SrCaAlTaO6 [Pc]
functional: HSE
calculated band gap: 5.58 eV

CuGeAsTe [R3m], (0001) facet
functional: r²SCAN+rVV10
surface energy: 0.59 J/m²

Y2PdGa [Imma]
functional: r²SCAN
formation energy: -0.81 eV per atom

Ba3Ge4Te [Pnma]
functional: r²SCAN+rVV10
shear modulus: 14 GPa
Young's modulus: 36 GPa

Li2Ti4N5 [P-3m1], face: (0 1 6)
functional: r²SCAN
mean surface energy of the equilibrium shape: 0.61 J/m²
share of the equilibrium shape on its main form of face: 67 %
flatness of the equilibrium shape: 4.51
elongation of the equilibrium shape: 1
sphericity of the equilibrium shape: 0.61
formation energy of a 5 nm particle: -1.548 eV per atom

Cu4TiSe4 [I-42m]
functional: HSE
magnetic moment: 0.00 μB per atom

Sr3Si4Se [Pnma]
functional: HSE
calculated least direct gap: 1.88 eV
calculated band gap with spin-orbit coupling: 1.79 eV

Mg2SnP2Te [I-4m2]
functional: r²SCAN+rVV10
shear modulus: 20 GPa
Young's modulus: 53 GPa

ZnBe2S3 [Imm2]
functional: r²SCAN+rVV10
volume: 15.9 Å³ per atom

Hf4Zr2Sn3N4 [P3m1]
functional: r²SCAN
density: 10.48 g/cm³
energy above competing phases: 98 meV/atom
cohesive energy: 6.33 eV/atom
states at Fermi level: 0.20 per eV per atom

CaHf31C16N16 [Cm], (110) surface
functional: r²SCAN
surface energy: 1.64 J/m²

Ba2Pd3PtTl2In2 [P-4m2], (100) facet
functional: r²SCAN
surface energy: 0.69 J/m²

TiMo3N3 [Pm-3m]
functional: r²SCAN
volume: 10.8 Å³ per atom

Tl23Cu8RuBr48 [P-1]
functional: r²SCAN+U+rVV10
density: 6.50 g/cm³
energy above competing phases: 22 meV/atom
states at Fermi level: 0.12 per eV per atom

C1b MnCoSb, (311) facet
functional: r²SCAN
surface energy: 1.51 J/m²

Sr16AcBi8Sc7O48 [P-1]
functional: r²SCAN
bulk modulus: 135 GPa